First-principles data

Ti on Hf's site next to interstitial H in HfO2 (space group Pca21) (charge -2, spin 1/2, about C1 symmetry, nucleus: Hf with 7 O at 2.02 to 2.30 Å, 3.72 Å from the atom with the most spin) was studied in DFT-HSE06 (remark: hardly checked against measurements for such a metal; the electron may be partly the host's own; the isotropic part lacks core polarization), where its isotropic ¹⁷⁷Hf hyperfine coupling a equals 3.85 MHz and its axial ¹⁷⁷Hf hyperfine coupling b (A∥ = a + 2b) equals 0.17 MHz.
Within DD-PBE0 on HSE06 geometries, Ga(Hf)-V(O) in hafnium zirconium oxide (HfZrO4) (space group No. 7) (polar orthorhombic phase, Hf and Zr in alternate (001) planes, charge 0, spin 1/2, on the O site with 2 Hf and 1 Zr at a mean 2.11 Å, about C1 symmetry, nucleus: Hf with 6 O at 2.00 to 2.23 Å, 3.97 Å from the atom with the most spin) (remark: this charge is never the stable one; the isotropic part lacks core polarization) is found to have an isotropic ¹⁷⁷Hf hyperfine coupling a of 10.4 MHz and an axial ¹⁷⁷Hf hyperfine coupling b (A∥ = a + 2b) of 2.25 MHz.